Computed values

With r2SCAN, we obtain for the (11-21) face of hexagonal molybdenum nitride Mo5N6 in P63/mcm, No. 193 an electron work function of 4.44 eV.

With PBEsol, we obtain for Si: the Si(001) surface with 1 N and 1 H added, and 3 Si removed, structure f1a965 a net change in energy since the start of -0.41 eV.

With r2SCAN, we obtain for the (111) surface of TaON in Pca21 (remark: may be polar) a surface energy of 1.70 J/m².

Calculations on hexagonal Y-Ni-Cd compound YNiCd in P-62m, No. 189 with r2SCAN yield a computed Eg of 0.00 eV.

With r2SCAN, we obtain for monoclinic MgAl6SiC4O4 in Pm, No. 6 a mass per unit volume of 3.05 g cm⁻³ and a cohesion energy of 5.84 eV atom⁻¹.

With r²SCAN+rVV10, we obtain for monoclinic potassium zinc oxide K2Zn3O4 in C2/c, No. 15 a formation enthalpy of -1.62 eV atom⁻¹.

With PBE, we obtain for the (001) face of tetragonal cesium ruthenium selenide CsRu2Se2 in I4/mmm, No. 139 an electron work function of 1.61 eV.

With r2SCAN, we obtain for monoclinic calcium gallium aluminum oxide CaGaAlO4 in P21/m, No. 11 a V/N of 11.3 Å³ per atom.

With HSE06+D3, we obtain for tetragonal tin(IV) oxide in P42/nmc, No. 137 a formation enthalpy of -1.63 eV atom⁻¹. As measured, SnO2 (P42/mnm) has a formation enthalpy of -1.995 eV/atom (298 K).

With r2SCAN, we obtain for trigonal strontium metatantalate in P-31m, No. 162 an energy gain on self-trapping of an excess electron of 0.94 eV, a self-trapped electron level depth of 2.43 eV and an energy level below the CBM of an electron self-trapped on Ta of 2.43 eV.

With r²SCAN+rVV10, we obtain for hexagonal lithium vanadium selenide LiVSe2 in P63/mmc, No. 194 a formation enthalpy of -1.12 eV atom⁻¹.

Calculations on Hf5Pt4Sb in Pmmn (no spin) with r²SCAN+rVV10 yield a mass per unit volume of 15.25 g cm⁻³, a cohesion energy of 7.11 eV atom⁻¹ and a DOS at the Fermi level of 0.511 per eV per atom.

With vdW-DF3-opt2, we obtain for Ac2AsBr2 in P-3m1 an exfoliation energy of 13.2 meV/Å^2.

With r²SCAN (Freysoldt), we obtain for the La–vacancy pair in polar HfO2 (four-coordinated vacancy site, Δμ(O) = −3 eV) a thermal trap depth (1st electron) of 1.88 eV, a relaxation energy of the first added electron of 1.09 eV and an EB of 1.36 eV.

With PBEsol, we obtain for W4TcP5 in Cm a magnetization M of 0.00 Bohr magnetons per atom.

With r2SCAN, we obtain for hexagonal zirconium tin tungsten sulfide ZrSnW2S6 in P63/m, No. 176 a magnetization M of 0.00 Bohr magnetons per atom.